Simulation summary

rev-vdW-DF2 gives the reaction Ru(PhEt)(chd)* → Ru(chd)* + PhEt* on Ru(10-15) precovered with 5.9 NH per nm² (1.69 nm² cell, PhEt: ethylbenzene, chd: 1,3-cyclohexadiene) (remark: this method missed its lab check on clean surfaces' barriers; a bond is so stretched that an adsorbate may be little more than its pieces; the layer rearranges into a higher form than its reference, and a lower one may exist; an adsorbate's ring lies on the surface, and has nearly left its metal; it may split as it lands; the search may have missed a lower arrangement of the layer) a reaction barrier measured from the adsorbed reactant of 0.43 eV.
optB88-vdW//rev-vdW-DF2 gives the reaction MoCp(CO)2(NO)* → Mo(cyclo[CCHCHCHCH])(CO)2(NO)* + H* on Mo(321) precovered with 10.8 O per nm² (1.67 nm² cell) (remark: the same calculation in rev-vdW-DF2 missed its lab check on clean surfaces' barriers; the barrier may be too high, as the path starts above the reactants' lowest state) a reaction barrier measured from the adsorbed reactant of 1.98 eV, an E_TS − E(gas-phase reactant) of -1.02 eV and an E_TS(covered) − E_TS(clean), both relative to the gas phase of 3.73 eV.
r2SCAN+rVV10//rev-vdW-DF2 gives the reaction Rh(CH2CHCHCH2)(Cp)* → Rh(CH2CHCHCH)(Cp)* + H* on Rh(111) precovered with 10.2 O per nm² (1.57 nm² cell) (remark: the same calculation in rev-vdW-DF2 missed its lab check on clean surfaces' barriers; an adsorbate's ring lies on the surface, and has nearly left its metal; the slab's lower magnetic state isn't used) a reaction barrier measured from the adsorbed reactant of 1.95 eV.
r2SCAN+rVV10//rev-vdW-DF2 predicts that the reaction Ir(hfac)(CO)2* → Ir(CO)2* + hfac* on Ir(111) precovered with 5.6 NH per nm² (1.61 nm² cell, hfac: hexafluoroacetylacetonate) (remark: the same calculation in rev-vdW-DF2 missed its lab check on clean surfaces' barriers; the layer rearranges into a lower form than its reference; the layer has a lower arrangement that the search missed; the barrier may be too high, as the path starts above the reactants' lowest state; counts from the reactant's rearranged layer; the top may be too high, as its layer is in a higher form than the reactant's; the search may have missed a lower arrangement of the layer) has a reaction barrier measured from the adsorbed reactant of 1.44 eV.